Simulation summary

1. Li3N (space group P63/mmc): strained cells' levels (r2SCAN, without spin-orbit coupling) deformation potential Ξ of the conduction band 2.2 eV
2. Cd4BeTe5 (space group I-4): strained cells' levels (r2SCAN, without spin-orbit coupling) deformation potential Ξ of the conduction band 5.5 eV